Calculated properties

DFT-PBE run on Ge₃PdPt₃Si in Pm, #6, -1.6% equibiaxial strain in (010) finished: volume per atom = 16.4 Å^3/atom
DFT (LDA) run on titanium mononitride finished: incompressibility = 319 GPa [expt.: bulk modulus = 325 GPa (cubic)]
PET-MAD-S 1.6 (machine-learned potential) run on NbO₄Ta in Pmn2₁, #31 finished: lowest optical phonon frequency at Γ (imaginary shown as negative) = 81.25 cm⁻¹
PW91 run on CHfN₂Zr₂ in I4mm, #107 finished: mean density of states in a window of roughly ±0.2 eV centred on EF = 0.265 states/eV per atom